{"compound": "Hf₃GeN₂", "space_group": "P6₃/mmc, No. 194", "method": "r2SCAN", "density [g/cm³]": 12.68, "energy above competing phases [meV/atom]": 96, "cohesive energy [eV/atom]": 6.89, "states at Fermi level [per eV per atom]": 0.28}
{"compound": "Cu₆IrO₈ (010)", "space_group": "Immm, No. 71", "method": "r2SCAN", "surface energy [J/m2]": 1.12}
{"compound": "Sr₃Cu₂Sn₂P₄", "space_group": "R-3m, No. 166", "method": "r²SCAN+rVV10", "net magnetic moment [μB/atom]": 0.00}
{"compound": "Sr₁₅PtTi₁₆O₄₈", "space_group": "I4mm, No. 107", "method": "r2SCAN", "density [g/cm³]": 5.23, "energy above competing phases [meV/atom]": 19, "cohesive energy [eV/atom]": 6.40}